Simulation summary

Crystal	Case	Method	Mean length of its Cl-W bonds to the surface (before the kick) [Å]	q_Bader of the kicked Cl (before the kick) [e]	Average net atomic charge (Bader) per W atom bonded to it before the recoil is applied [e]
initially bare W(110), then modified (added Cl: 1.2 per nm²)	recoil ejection of Cl from the surface, kick along the outward normal to the Cl atom, which has 3 Cl-W bonds to the surface and is outermost, 0.85 nm² cell at 0 K	DFT (r2SCAN)	2.56	-0.60	0.10